Crystal	Symmetry	Functional	Average volume per atom [Å³ per atom]
V₂TiLiF₁₅	P2₁	r2SCAN+U+rVV10	11.8